First-principles data

formula, space group, case, method, result, experimental value
YFe2, P63/mmc, -, revPBE, density of states within about 0.4 eV of the Fermi energy 1.021 states/eV per atom; spin polarization near EF -20.70 %; max. atomic spin moment ms 1.799 μ_B, "YFe2 (cubic, Fd-3m): ordered moment 1.77 μB (for Fe, from net magnetization and neutron Y moment)"
Fe₃CoPd₃Ni₅, Pmm2, -, LDA, density of states within about 0.4 eV of the Fermi energy 0.937 states/eV per atom; spin polarization near EF -61.20 %; max. atomic spin moment ms 3.057 μ_B, -
GeSi₃C₃Sn, Pm, +1.5% axial strain in the [001] direction, PW91, density of states within about 0.4 eV of the Fermi energy 0.098 states/eV per atom, -
Y₂In₃GaP₆, Pmm2, pressurized to 4 GPa, LDA, density of states within about 0.4 eV of the Fermi energy 0.335 states/eV per atom, -
RuCoPd₂Si₈, P2/m, pressurized to 2.5 GPa, WC, density of states within about 0.4 eV of the Fermi energy 0.281 states/eV per atom, -
InAgO, Pma2, +0.8% axial strain in the [010] direction, optB88-vdW, density of states within about 0.4 eV of the Fermi energy 0.150 states/eV per atom, -
Bi4SeS, P-3m1, -, r²SCAN+rVV10, density of states within about 0.4 eV of the Fermi energy 0.388 states/eV per atom, -
TaNBr, P3m1, at 4.5 GPa, PBEsol, density of states within about 0.4 eV of the Fermi energy 0.399 states/eV per atom, -